formula & case & theory & remark & binding energy (positive if bound) relative to 2 separate atoms of interstitial F 5.5 Å into the amorphous SiO$_2$, Fermi level at the VBM of amorphous HfO$_2$ [eV] & binding energy of 2 F atoms relative to separate interstitials 5.5 Å into amorphous SiO$_2$ (positive if bound), Fermi level in the middle of the amorphous HfO$_2$ band gap [eV] \\
\hline
vacant O site with 2 additional F near the a-HfO$_2$/a-SiO$_2$ interface (model #2) & 0.3 Å from interface 1 on the amorphous HfO$_2$ side & r²SCAN & one site in one model; a lower structure may be missing; not checked against measurements & 4.10 & 5.34 \\